Relaxed structures from a DFT study of CH2 adsorbed on Rh(111) precovered with 3.0 CH2CHCH2 per nm²

They can include metastable forms and reference structures, such as a clean host or a free molecule. Learned potentials proposed many of the starting structures, and made any amorphous part.

A slab (C10H17Rh64), relaxed in rev-vdW-DF2 with the first 32 atoms held:
91
Lattice="10.7803 0 0 -5.3901 9.336 0 0 0 22.5" pbc="T T F"
Rh 0 1.556 6
Rh 2.695 1.556 6
Rh 5.39 1.556 6
Rh 8.085 1.556 6
Rh -1.347 3.89 6
Rh 1.347 3.89 6
Rh 4.043 3.89 6
Rh 6.738 3.89 6
Rh -2.695 6.224 6
Rh 0 6.224 6
Rh 2.695 6.224 6
Rh 5.39 6.224 6
Rh -4.043 8.558 6
Rh -1.348 8.558 6
Rh 1.348 8.558 6
Rh 4.043 8.558 6
Rh 1.347 0.778 8.2
Rh 4.043 0.778 8.2
Rh 6.738 0.778 8.2
Rh 9.433 0.778 8.2
Rh 0 3.112 8.2
Rh 2.695 3.112 8.2
Rh 5.39 3.112 8.2
Rh 8.085 3.112 8.2
Rh -1.347 5.446 8.2
Rh 1.347 5.446 8.2
Rh 4.043 5.446 8.2
Rh 6.738 5.446 8.2
Rh -2.695 7.78 8.2
Rh 0 7.78 8.2
Rh 2.695 7.78 8.2
Rh 5.39 7.78 8.2
Rh 2.693 0.006 10.344
Rh 5.401 0.003 10.366
Rh 10.763 0.008 10.385
Rh -1.351 2.342 10.396
Rh 1.328 2.338 10.375
Rh 4.027 2.347 10.372
Rh 6.739 2.329 10.364
Rh -2.695 4.675 10.385
Rh 0 4.671 10.357
Rh 2.693 4.676 10.392
Rh 5.379 4.67 10.358
Rh -1.35 6.998 10.369
Rh 1.353 6.99 10.391
Rh 4.031 7.014 10.396
Rh 6.731 6.991 10.381
Rh 2.697 9.332 10.376
Rh 2.701 1.557 12.504
Rh 8.082 1.596 12.497
Rh 1.319 3.886 12.501
Rh 6.709 3.894 12.507
Rh 5.389 6.233 12.503
Rh -0.005 6.256 12.499
Rh -4.025 8.559 12.493
Rh -1.386 8.577 12.5
Rh 5.389 1.566 12.645
Rh -1.365 3.924 12.636
Rh 4.04 3.873 12.616
Rh 1.333 8.589 12.625
Rh 4.059 8.576 12.626
Rh 0.022 1.561 12.727
Rh 2.661 6.228 12.722
Rh -2.714 6.25 12.727
C 6.1 0.427 14.163
C 10.051 1.011 14.74
C 3.874 4.123 14.703
C -1.613 4.325 14.697
C 3.552 5.541 14.734
C -1.842 5.767 14.714
C 4.338 8.923 14.694
H 6.887 0.888 14.791
C 0.597 1.523 14.795
C 2.228 6.059 14.808
C -3.127 6.37 14.82
H -0.081 9.318 14.799
H 4.38 6.229 14.944
H -0.965 6.407 14.893
H 1.422 0.827 14.985
H 9.23 1.693 14.986
H 3.075 3.453 15.05
H 8.303 3.737 15.044
H 1.419 5.346 15.009
H 5.16 8.271 15.024
H 4.853 3.855 15.122
H 6.803 5.736 15.095
H 0.766 2.531 15.181
H -0.678 4.014 15.179
H 2.061 7.055 15.226
H -3.196 7.406 15.164
H 3.383 8.667 15.168

A slab (C10H17Rh64), relaxed in rev-vdW-DF2 with the first 32 atoms held:
91
Lattice="10.7803 0 0 -5.3901 9.336 0 0 0 22.5" pbc="T T F"
Rh 0 1.556 6
Rh 2.695 1.556 6
Rh 5.39 1.556 6
Rh 8.085 1.556 6
Rh -1.347 3.89 6
Rh 1.347 3.89 6
Rh 4.043 3.89 6
Rh 6.738 3.89 6
Rh -2.695 6.224 6
Rh 0 6.224 6
Rh 2.695 6.224 6
Rh 5.39 6.224 6
Rh -4.043 8.558 6
Rh -1.348 8.558 6
Rh 1.348 8.558 6
Rh 4.043 8.558 6
Rh 1.347 0.778 8.2
Rh 4.043 0.778 8.2
Rh 6.738 0.778 8.2
Rh 9.433 0.778 8.2
Rh 0 3.112 8.2
Rh 2.695 3.112 8.2
Rh 5.39 3.112 8.2
Rh 8.085 3.112 8.2
Rh -1.347 5.446 8.2
Rh 1.347 5.446 8.2
Rh 4.043 5.446 8.2
Rh 6.738 5.446 8.2
Rh -2.695 7.78 8.2
Rh 0 7.78 8.2
Rh 2.695 7.78 8.2
Rh 5.39 7.78 8.2
Rh 5.394 0.017 10.343
Rh -0.002 0.003 10.387
Rh 8.081 0.014 10.353
Rh -1.343 2.338 10.393
Rh 1.345 2.329 10.352
Rh 4.031 2.346 10.393
Rh 6.738 2.34 10.374
Rh -0.016 4.66 10.369
Rh 2.693 4.668 10.393
Rh 5.387 4.656 10.398
Rh 8.072 4.661 10.386
Rh -1.351 7.012 10.369
Rh 1.346 6.992 10.374
Rh 4.034 6.993 10.357
Rh 6.72 7.01 10.379
Rh -2.697 9.333 10.388
Rh 8.094 1.542 12.5
Rh 2.673 1.573 12.495
Rh 1.308 3.882 12.493
Rh -2.71 6.242 12.492
Rh -0.012 6.207 12.498
Rh 5.385 6.233 12.498
Rh 3.996 8.55 12.504
Rh -0.003 1.533 12.634
Rh 5.389 1.58 12.608
Rh 6.736 3.892 12.63
Rh 2.671 6.23 12.635
Rh -1.343 8.548 12.577
Rh 1.372 8.543 12.62
Rh -1.354 3.905 12.722
Rh 4.005 3.883 12.739
Rh -4.05 8.539 12.719
C 5.497 0.058 13.93
H -0.887 8.789 14.291
C 1.317 0.186 14.716
C 0.183 1.106 14.696
C 8.553 3.534 14.736
C 7.163 3.979 14.698
C 2.789 5.956 14.717
C 3.624 3.555 14.821
C -1.112 4.415 14.792
C 3.849 4.958 14.754
C -4.19 8.108 14.811
H 5.912 0.302 14.926
H 2.306 0.626 14.905
H 10.018 0.652 15.03
H 8.72 2.478 14.976
H 2.599 3.212 15.008
H 7.019 5.019 15.025
H 4.859 5.32 14.972
H -1.295 5.479 14.984
H 1.806 5.606 15.063
H 3.056 6.932 15.142
H 5.615 7.682 15.07
H 0.379 2.068 15.187
H 4.398 2.904 15.235
H 6.461 3.287 15.18
H -0.159 4.05 15.181
H -3.328 7.531 15.16

A slab (C10H17Rh64), relaxed in rev-vdW-DF2 with the first 32 atoms held:
91
Lattice="10.7803 0 0 -5.3901 9.336 0 0 0 22.5" pbc="T T F"
Rh 0 1.556 6
Rh 2.695 1.556 6
Rh 5.39 1.556 6
Rh 8.085 1.556 6
Rh -1.347 3.89 6
Rh 1.347 3.89 6
Rh 4.043 3.89 6
Rh 6.738 3.89 6
Rh -2.695 6.224 6
Rh 0 6.224 6
Rh 2.695 6.224 6
Rh 5.39 6.224 6
Rh -4.043 8.558 6
Rh -1.348 8.558 6
Rh 1.348 8.558 6
Rh 4.043 8.558 6
Rh 1.347 0.778 8.2
Rh 4.043 0.778 8.2
Rh 6.738 0.778 8.2
Rh 9.433 0.778 8.2
Rh 0 3.112 8.2
Rh 2.695 3.112 8.2
Rh 5.39 3.112 8.2
Rh 8.085 3.112 8.2
Rh -1.347 5.446 8.2
Rh 1.347 5.446 8.2
Rh 4.043 5.446 8.2
Rh 6.738 5.446 8.2
Rh -2.695 7.78 8.2
Rh 0 7.78 8.2
Rh 2.695 7.78 8.2
Rh 5.39 7.78 8.2
Rh 2.694 0.007 10.382
Rh 1.339 2.324 10.409
Rh 4.032 2.336 10.376
Rh 9.416 2.34 10.358
Rh 6.718 2.362 10.372
Rh -2.695 4.673 10.357
Rh 0 4.682 10.373
Rh 2.702 4.681 10.357
Rh 5.393 4.677 10.387
Rh -4.045 7.01 10.368
Rh -1.342 7.007 10.413
Rh 1.344 6.999 10.383
Rh 4.041 6.983 10.388
Rh -0.01 9.333 10.366
Rh 2.686 9.333 10.367
Rh 5.379 9.327 10.355
Rh 5.42 1.566 12.498
Rh -1.344 3.917 12.5
Rh 1.352 3.898 12.489
Rh 4.029 3.893 12.506
Rh -2.688 6.24 12.507
Rh -4.045 8.547 12.507
Rh 1.313 8.58 12.513
Rh 0.004 1.585 12.575
Rh 8.08 1.562 12.611
Rh 2.683 6.241 12.604
Rh 5.37 6.24 12.616
Rh -1.36 8.598 12.635
Rh 4.052 8.575 12.607
Rh 2.682 1.584 12.72
Rh 6.755 3.876 12.672
Rh -0.003 6.23 12.737
C 9.304 0.723 13.973
H -0.506 1.313 14.327
C 2.687 0.625 14.717
C 6.761 5.206 14.656
H -3.059 5.742 14.733
C 5.564 6.012 14.709
C 2.303 6.265 14.684
C 0.903 6.659 14.735
C -1.569 9.042 14.696
C 2.796 2.04 14.811
C 6.797 3.789 14.799
C -0.179 5.741 14.815
H 1.699 0.18 14.901
H 8.846 0.473 14.947
H 4.765 0.158 15.037
H 0.043 4.686 15.012
H 2.499 5.242 15.038
H 0.699 7.711 14.965
H 3.766 2.477 15.073
H 1.929 2.613 15.15
H 7.732 3.326 15.124
H 4.684 5.495 15.104
H 2.996 7.001 15.11
H 5.689 7.027 15.109
H 5.893 3.293 15.171
H -1.126 6.085 15.237
H -1.769 8.078 15.182

A slab (C10H17Rh64), relaxed in rev-vdW-DF2 with the first 32 atoms held:
91
Lattice="10.7803 0 0 -5.3901 9.336 0 0 0 22.5" pbc="T T F"
Rh 0 1.556 6
Rh 2.695 1.556 6
Rh 5.39 1.556 6
Rh 8.085 1.556 6
Rh -1.347 3.89 6
Rh 1.347 3.89 6
Rh 4.043 3.89 6
Rh 6.738 3.89 6
Rh -2.695 6.224 6
Rh 0 6.224 6
Rh 2.695 6.224 6
Rh 5.39 6.224 6
Rh -4.043 8.558 6
Rh -1.348 8.558 6
Rh 1.348 8.558 6
Rh 4.043 8.558 6
Rh 1.347 0.778 8.2
Rh 4.043 0.778 8.2
Rh 6.738 0.778 8.2
Rh 9.433 0.778 8.2
Rh 0 3.112 8.2
Rh 2.695 3.112 8.2
Rh 5.39 3.112 8.2
Rh 8.085 3.112 8.2
Rh -1.347 5.446 8.2
Rh 1.347 5.446 8.2
Rh 4.043 5.446 8.2
Rh 6.738 5.446 8.2
Rh -2.695 7.78 8.2
Rh 0 7.78 8.2
Rh 2.695 7.78 8.2
Rh 5.39 7.78 8.2
Rh -0.005 4.666 10.345
Rh 0.007 0.003 10.395
Rh 5.379 0.003 10.358
Rh 8.086 0.014 10.36
Rh 1.343 2.315 10.413
Rh 4.04 2.346 10.38
Rh 6.75 2.343 10.366
Rh 9.428 2.329 10.387
Rh 2.69 4.673 10.383
Rh 5.378 4.665 10.356
Rh 8.073 4.684 10.376
Rh -4.046 7.009 10.389
Rh -1.358 6.993 10.372
Rh 1.351 7.002 10.383
Rh 4.03 7.012 10.369
Rh -2.703 9.325 10.372
Rh -1.366 3.928 12.498
Rh 1.297 3.908 12.502
Rh 6.699 3.886 12.501
Rh -0.026 6.244 12.512
Rh 5.36 6.231 12.48
Rh 1.359 8.56 12.509
Rh 4.019 8.552 12.498
Rh 2.645 1.576 12.559
Rh 5.381 1.574 12.605
Rh 8.041 1.574 12.612
Rh 4.009 3.92 12.639
Rh -1.332 8.593 12.591
Rh -0.038 1.589 12.727
Rh -2.708 6.22 12.72
Rh 2.657 6.241 12.742
Rh -4.073 8.527 12.652
C 4.175 0.748 13.97
H 3.21 1.316 14.326
C 9.668 1.139 14.732
C 8.289 1.598 14.704
C 3.752 4.246 14.707
C 3.503 5.683 14.744
C -3.886 8.074 14.712
C 0.021 1.995 14.822
C -2.991 5.68 14.79
C 2.217 6.284 14.833
C -2.806 7.088 14.758
H 9.825 0.07 14.92
H 4.635 0.462 14.935
H 4.371 6.324 14.942
H -0.154 3.057 15.035
H 2.904 3.631 15.042
H 6.789 5.273 14.98
H -1.808 7.465 15.005
H 7.557 0.892 15.114
H 8.128 2.625 15.057
H 1.355 5.651 15.073
H 5.926 7.69 15.065
H 0.949 1.602 15.244
H 4.701 3.925 15.158
H -2.171 5.053 15.152
H 2.138 7.314 15.194
H -3.631 9.025 15.197

A slab (C10H17Rh64), relaxed in rev-vdW-DF2 with the first 32 atoms held:
91
Lattice="10.7803 0 0 -5.3901 9.336 0 0 0 22.5" pbc="T T F"
Rh 0 1.556 6
Rh 2.695 1.556 6
Rh 5.39 1.556 6
Rh 8.085 1.556 6
Rh -1.347 3.89 6
Rh 1.347 3.89 6
Rh 4.043 3.89 6
Rh 6.738 3.89 6
Rh -2.695 6.224 6
Rh 0 6.224 6
Rh 2.695 6.224 6
Rh 5.39 6.224 6
Rh -4.043 8.558 6
Rh -1.348 8.558 6
Rh 1.348 8.558 6
Rh 4.043 8.558 6
Rh 1.347 0.778 8.2
Rh 4.043 0.778 8.2
Rh 6.738 0.778 8.2
Rh 9.433 0.778 8.2
Rh 0 3.112 8.2
Rh 2.695 3.112 8.2
Rh 5.39 3.112 8.2
Rh 8.085 3.112 8.2
Rh -1.347 5.446 8.2
Rh 1.347 5.446 8.2
Rh 4.043 5.446 8.2
Rh 6.738 5.446 8.2
Rh -2.695 7.78 8.2
Rh 0 7.78 8.2
Rh 2.695 7.78 8.2
Rh 5.39 7.78 8.2
Rh 5.398 0.005 10.34
Rh -0.006 4.675 10.34
Rh 2.692 0.004 10.38
Rh 10.767 0.001 10.401
Rh 1.342 2.327 10.375
Rh 4.025 2.329 10.378
Rh 6.744 2.338 10.383
Rh 9.437 2.32 10.374
Rh 2.697 4.684 10.378
Rh 5.39 4.663 10.358
Rh 8.073 4.673 10.38
Rh -4.046 7.014 10.37
Rh -1.37 7.007 10.406
Rh 1.346 7.006 10.379
Rh 4.038 7.003 10.388
Rh 2.694 9.335 10.369
Rh 8.095 1.568 12.51
Rh -1.336 3.893 12.496
Rh 1.333 3.925 12.489
Rh 4.043 3.886 12.51
Rh -0.009 6.194 12.508
Rh 5.39 6.235 12.498
Rh -4.06 8.55 12.508
Rh 2.659 1.595 12.62
Rh 5.374 1.6 12.605
Rh 6.736 3.877 12.619
Rh 4.012 8.544 12.64
Rh -1.368 8.563 12.562
Rh 1.328 8.577 12.589
Rh -0.018 1.577 12.735
Rh -2.693 6.224 12.725
Rh 2.688 6.212 12.735
C 5.486 0.105 13.94
H -0.892 8.881 14.305
C 0.908 1.214 14.744
C 2.286 1.688 14.694
C 6.905 4.126 14.705
C 7.116 5.564 14.72
C 3.739 8.145 14.707
C -0.231 2.066 14.809
C 2.97 5.707 14.808
C -2.4 6.205 14.835
C 2.712 7.104 14.762
H 5.939 0.366 14.916
H 6.225 6.188 14.877
H 0.765 0.152 14.978
H 2.427 2.729 15.016
H -0.068 3.133 15.002
H 3.987 5.353 15.01
H 1.696 7.43 15.006
H 7.756 3.527 15.057
H 5.949 3.788 15.125
H -1.53 5.596 15.104
H 4.722 7.824 15.085
H 3.019 1.014 15.153
H 9.61 1.676 15.208
H 2.18 5.044 15.171
H -2.372 7.232 15.21
H 3.419 9.095 15.156
